Crystal; Symmetry; Case; Functional; Remark; Result
single Au atom adsorbed on the Al(111) surface at a biaxial tensile strain of 1.5%; -; -; transition-state theory on RPBE with r2SCAN+rVV10's prefactor; not checked against measurements; "hop frequency per pathway in the easiest direction at 25 °C 1.4e+10 s⁻¹; hop frequency per pathway in the easiest direction at 100 °C 3.7e+10 s⁻¹"
clean Ta(110); -; "surface Ta atom (bonded to 10 Ta, and to 6 C of the adsorbate; 0.2 Å above the adsorbate-free surface's top heavy atom) beside intact adsorbed aniline, θ = 0.81 nm⁻²"; r2SCAN ΔSCF on r2SCAN+rVV10 geometries; its lab check passed, but had no case like this; "Ta 4f7/2 core-level binding energy relative to EF (calibrated against one experimental peak) 22.72 eV; Ta 4f7/2 BE shift from the substrate signal 1.15 eV; Ta 4f7/2 core-level shift excluding final-state screening, relative to the same line of the substrate 1.06 eV; final-state component of the Ta 4f7/2 CLS (referenced to the substrate line) 0.09 eV"
cluster of 4 Ni atoms on the bare RuO2(110) surface; -; most stable cluster geometry obtained, surface reaction not included; r2SCAN+rVV10; "this method missed its lab check; rests on an intact structure that is metastable against reacting with the surface; the slab's magnetism may be an artefact"; "E_detach (one atom to an isolated adatom) 0.73 eV; dissociation energy into adsorbed 2-atom and 2-atom clusters 0.84 eV"
CH3CH2I on CH2CHCHCH2/Ru(0001) at a precoverage of 2.0 CH2CHCHCH2/nm²; -; cell cross-section 1.02 nm^2; optB88-vdW//rev-vdW-DF2; the same calculation in rev-vdW-DF2 missed its lab check on clean surfaces; "ΔE_ads (negative for stable adsorption) -1.31 eV; adsorption energy relative to that on the clean surface (positive = destabilized) 0.08 eV"
gallium zinc oxide (amorphous, 1 Ga per 1 Zn); -; "O atom (bonded to 1 Ga and 2 Zn; 2.95 Å from the defect) at an O vacancy holding two H (charge 0; as two H on metals; the missing O was bonded to 2 Ga and 1 Zn; nearest metals Ga at 1.7 Å, Ga at 2.9 Å, Ga at 3.1 Å, Zn at 3.6 Å and Ga at 3.7 Å)"; LAK on r2SCAN geometries; "such values missed their lab check; a learned potential made the glass; includes a lasting rearrangement of the glass"; oxygen-17 quadrupolar coupling C_Q 4.85 MHz
zinc-blende gallium(III) phosphide; F-43m; O-Te pair (O_P–Te_P), charge +1, spin 1/2, about C1 symmetry, nucleus: Te with 4 Ga at 2.63 to 2.67 Å, part of the defect, 4.43 Å from the atom with the most spin; r2SCAN on HSE06 geometries; "this charge is never the stable one; the isotropic part lacks core polarization; in a test radical the isotropic part was over 25% off the all-electron value"; "isotropic ¹²⁵Te hyperfine coupling a 0.30 MHz; anisotropic ¹²⁵Te hyperfine constant b (A∥ = a + 2b) -8.42 MHz"
amorphous InGaZnO4 surface carrying 6.9 × 10¹⁴ OH/cm²; -; "band of the Ga-O stretch of O bonded to Ga and Si (mixed with the symmetric Si-C stretch of CH3 bonded to Si; Si-O stretch of O bonded to Ga and Si; one mode per cell) at the reacting site before the step O-H* + O-SiMe2(NMe2)* → (O)2SiMe2* + HNMe2 (earlier: SiMe2(NMe2)2 binds at O-H and loses NMe2 as HNMe2), supercell cross-section 1.2 nm²"; DFT-PBEsol; "not checked against measurements; one small patch, and a learned potential made the glass"; surface-normal component of the infrared intensity per cell 0.1 km/mol
bare θ-TaN(0001), ending in Ta; -; "surface Ta atom (bonded to H and 3 N, and to O of the adsorbate; level with the adsorbate-free surface's top heavy atom) beside reacted hexafluoroacetylacetone (enol) (split into C5HF6O2 (on Ta) and H (on Ta)), θ = 1.12 nm⁻²"; r2SCAN on r2SCAN+rVV10 geometries; "the surface is metastable, as it has a lower form; other products may be lower"; "atoms-in-molecules (AIM) charge on Ta in the ground state 1.23 e; Bader charge on Ta in the core-hole state, including the charge of the hole 0.62 e"
indium zinc oxide (amorphous, 1 In per 2 Zn); -; "Zn atom (bonded to 4 O; 3.19 Å from the defect) at interstitial H (charge -1; as H on metal; nearest metals Zn at 1.8 Å, In at 2.0 Å, Zn at 2.8 Å, Zn at 3.0 Å and In at 3.0 Å)"; DFT-r2SCAN; "such values missed their lab check; a learned potential made the glass; usually not the lowest form at this charge"; "⁶⁷Zn NQCC (C_Q) 18.5 MHz; electric field gradient asymmetry parameter 0.33"
wurtzite AlN; P63mc; Hf on Al's site next to a vacancy of N, charge -1, spin 1/2, about C1 symmetry, nucleus: Al with 3 N at 1.93 to 1.95 Å, 2.83 Å from the atom with the most spin; r2SCAN on HSE06 geometries; the isotropic part lacks core polarization; "a_iso(²⁷Al) 248 MHz; axial part b of the aluminum-27 hyperfine interaction (A∥ = A_iso + 2b) 17.0 MHz"
monoclinic hafnia; P21/c; Nb-O pair (Nb_Hf–O_i), charge 0, spin 1/2, about C1 symmetry, nucleus: Nb with 7 O at 1.93 to 2.33 Å, part of the defect, 3.66 Å from the atom with the most spin; PBEsol on HSE06 geometries; this charge is never the stable one; local spin population from Voronoi analysis 0.000 electrons
regular Si-Si bond + H, near the SiO2/Si0.5Ge0.5(001) interface (Si0.5Ge0.5 strained to Si); -; 1.6 Å from interface 1 on the Si0.5Ge0.5 side; DFT-r2SCAN; "one site in one model; a metastable level in HSE06; its depth differs with its charge; the same calculation in HSE06 missed its lab check"; "thermodynamic charge transition level ε(+1/0) referenced to the Si0.5Ge0.5 valence band maximum 0.16 eV; thermodynamic charge transition level ε(0/-1) referenced to the Si0.5Ge0.5 valence band maximum 0.09 eV"
bare bixbyite In2O3(111); -; "surface O atom (bonded to O and 2 In; 1.2 Å below the adsorbate-free surface's top heavy atom) beside reacted F2 (split into 2 × F (on In)), coverage 0.56 per nm²"; HSE06 ΔSCF on r2SCAN+rVV10 geometries; "its lab check passed, but had no case like this; other products may be lower; less sure, as electrons probably drifted into a level that the hole pulls down"; "O 1s binding energy (referenced to the vacuum level of the adsorbate-free surface, calibrated to one measured line) 537.48 eV; O 1s BE shift from the substrate signal 2.58 eV"
rhodium metal (Rh); Fm-3m; In solute atom at the (111) surface, unreconstructed stepped (332) surface with 12.3 Å wide terraces separated by close-packed, {111}-microfaceted B steps, one In every 8.0 Å along the step direction; DFT-PBEsol; the same calculation in r2SCAN+rVV10 missed its lab check; "step binding energy (most stable step site vs. most stable terrace site, positive if the step is favored) 0.36 eV; change in step formation energy per unit length when In moves from a terrace site to a step site -45 meV/Å; log₁₀(θ_step/θ_terrace) for the most favorable step and terrace sites in the dilute Boltzmann limit at 25 °C 6.1; log₁₀(θ_step/θ_terrace) for the most favorable step and terrace sites in the dilute Boltzmann limit at 200 °C 3.8; log₁₀(θ_step/θ_terrace) for the most favorable step and terrace sites in the dilute Boltzmann limit at 400 °C 2.7"
substitutional Pd on the Ta site in amorphous Ru37Ta37N26; -; site-averaged; RPBE on r2SCAN geometries; "not checked against measurements; a learned potential made the glass; only 2 sites gave a value"; E_sub (vs. bulk Pd and bulk Ta) 1.86 eV
iridium monosilicide (IrSi); Pnma; freestanding nanowire (growth direction [100], diameter 0.81 nm), modeled as a periodic Ir10Si10 cell of 20 atoms; PBEsol on rescaled r2SCAN geometries; "this method missed its lab check on elements' work functions; partly reconstructed from the ideal cut; counted from a Fermi level inside its gap"; work function 4.86 eV
RuAl; Pm-3m; randomly placed Al vacancies, 6.1 per 100 lattice sites, or 12% of the Al sites, begun with parallel moments, atoms at rest, averaged over directions, two spin channels in parallel; LDA + Kubo-Greenwood on PBEsol geometries; "spin mixing could raise it; relaxed without spin"; "ρ_res 38.6 μΩ·cm; specific residual resistivity of the defects ρ0/c 6.3 μΩ cm per % of sites"
gallium zinc oxide (amorphous, 1 Ga per 5 Zn); -; "O atom (bonded to 2 Ga and 1 Zn; 3.57 Å from the defect) at an O vacancy holding one H (charge +1; as H on metal; the missing O was bonded to 2 Ga and 1 Zn; nearest metals Ga at 1.9 Å, Ga at 2.0 Å, Zn at 2.6 Å, Zn at 3.0 Å and Zn at 3.4 Å)"; LAK on r2SCAN geometries; "such values missed their lab check; a learned potential made the glass"; oxygen-17 quadrupolar coupling C_Q 5.00 MHz
amorphous In-Ga-Zn oxide (In:Ga:Zn = 2:3:1); -; "Ga atom (neighbours O at 1.85, 1.88, 1.89 and 1.91 Å; nearest metal Zn at 2.93 Å; 2.15 Å from the defect) at an O vacancy (charge +2; the missing O was bonded to 1 In and 2 Ga; nearest metals Ga at 1.9 Å, In at 2.0 Å, Ga at 2.2 Å, In at 2.9 Å and Ga at 3.6 Å)"; LAK ΔSCF on r2SCAN geometries; "not checked against measurements; a learned potential made the glass; includes a lasting rearrangement of the glass; without the cell's charged background, about 0.2 eV higher per unit of positive charge"; core-electron binding energy shift ΔCEBE of Ga 2p from the Ga mean in the defect-free film 0.45 eV
quartz-type germania; -; Hf-vacancy pair (Hf_Ge–Va_Ge), charge -1, spin 1/2, about C1 symmetry, nucleus: Ge with 4 O at 1.70 to 1.78 Å, 4.01 Å from the atom with the most spin; PBEsol on HSE06 geometries; the isotropic part lacks core polarization; "isotropic component of the germanium-73 hyperfine tensor -1.04 MHz; anisotropic ⁷³Ge hyperfine coupling constant b (A∥ = a + 2b) -0.23 MHz"
NiSi; Pnma; Cr migration by the interstitial mechanism, axes b < a < c; RPBE on r2SCAN geometries; not checked against measurements; "migration barrier within the (100) plane 2.42 eV; upper bound on the 3D migration barrier 2.68 eV; transition-state solution energy of Cr, highest saddle, vs. elemental bulk Cr 4.12 eV; energy of the true interstitial relative to the lowest-energy configuration, in which it occupies a host site 1.45 eV; diffusion barrier between interstitial sites, excluding paths that rest on a host atom's site 0.97 eV"
molybdenum (Mo); Im-3m; Pb solute atom at the (110) surface, Pb embedded in the topmost layer at the base of the step, replacing one Mo, Pb–Pb spacing 8.1 Å along the step, steps running along [1-11] between 11.5 Å terraces on non-reconstructed vicinal (5 4 -1); DFT-PBEsol; the guest largely left this site as it relaxed; "Δz above the unrelaxed step-edge atoms -0.82 Å; in-plane offset Δx from the unrelaxed step edge in the step-down direction 2.04 Å; minimum Pb-Mo distance 2.75 Å"
amorphous Ga2O3; -; "Ga atom (bonded to 5 O; 3.79 Å from the defect) at interstitial H (charge +1; as a hydroxyl; nearest metals Ga at 2.3 Å, Ga at 2.3 Å, Ga at 2.5 Å, Ga at 2.5 Å and Ga at 3.1 Å)"; DFT-r2SCAN; "not checked against measurements; a learned potential made the glass; without the cell's charged background, about 0.2 eV higher per unit of positive charge; with the core hole its sign may differ"; "Ga 1s XPS binding energy shift (initial-state approximation) referenced to the mean of all Ga sites in the defect-free film -0.50 eV; initial-state Ga 1s core-level shift (CLS) from the same atom's binding energy in the pristine structure 0.08 eV"
reaction of ZrF3(OSi(OH)3) with H2O2 in water to yield ZrF3(OOH) and Si(OH)4; -; solutes in molecular (undissociated) form, 1 M in pure water, implicit solvation only; ωB97M-V/C-PCM//B3LYP-D4; checked against only a few measurements; ΔrG(25 °C) -0.7 kJ/mol